## Cr2Si9C9P4 (P3m1)
DFT-HSE06 results
formation energy: -0.12 eV per atom

## orthorhombic BeMgTe₂ (Pna2₁)
DFT-HSE06 results
formation energy: -0.73 eV per atom

## Ti5AlB8 (P63/mmc)
DFT-r2SCAN results
formation energy: -1.01 eV per atom

## Li2SrGeS4 (I-42m)
DFT-r2SCAN results
formation energy: -1.44 eV per atom

## rhombohedral InLa₄RbSb₂Te₂ (R3̄m)
r2SCAN+rVV10 results
formation energy: -1.35 eV per atom

## rhombohedral Os₂ReSc₂W₂Zr (R3̄m)
DFT-r2SCAN results
formation energy: -0.29 eV per atom

## BiGaO3 (I4/m)
DFT-r2SCAN results
formation energy: -1.67 eV per atom

## orthorhombic AlHf₉Si₄ (Fmmm)
DFT-r2SCAN results
formation energy: -0.71 eV per atom

## rhombohedral ordered SnTe₀.₅Se₀.₅ (R3m)
r2SCAN+rVV10 results
formation energy: -0.35 eV per atom

## monoclinic Ge₆KN₁₀Si₂Te₄Zr₃₀ (P2/m)
DFT-r2SCAN results
formation energy: -1.29 eV per atom

## orthorhombic CaIn₂Pd (Cmcm)
DFT-r2SCAN results
formation energy: -0.71 eV per atom

## 1T-Se₂V (P3̄m1)
r2SCAN+rVV10 results
formation energy: -0.84 eV per atom

## tetragonal CuO (P4₂/mmc)
DFT-r2SCAN results
formation energy: -0.76 eV per atom
experiment: CuO (C2/c): formation enthalpy = -0.814 eV/atom (298 K)

## monoclinic MgO₆Ti₈ (P2/m)
DFT-r2SCAN results
formation energy: -2.26 eV per atom

## orthorhombic BeSe₂Zn (Pna2₁)
r2SCAN+rVV10 results
formation energy: -0.87 eV per atom

## monoclinic FGa₇HN₇O₄Zn₄ (Pm)
HSE06+D3 results
formation energy: -1.05 eV per atom